According to DFT (PBEsol), random substitution of rhodium by vanadium in Rh [Fm3̄m] (2.9 per 100 lattice sites) has a shortest V–V distance of 2.81 Å, a smallest separation between any vanadium atom and its nearest rhodium neighbour of 2.56 Å and a shortest Rh–Rh distance of 2.59 Å.